DFT results

Crystal; Case; Theory; Remark; Summed spin population Σρ(Li) [electrons]; Summed spin population Σρ(O) [electrons]; Summed spin population Σρ(Si) [electrons]
α-quartz SiO2; lithium in an interstitial position, q = 0, S = 1/2, approximately C1 symmetry; PBEsol on HSE06 geometries; "this charge is never the stable one; its structure isn't quite that of the measured centre"; 0.01; 0.48; 0.52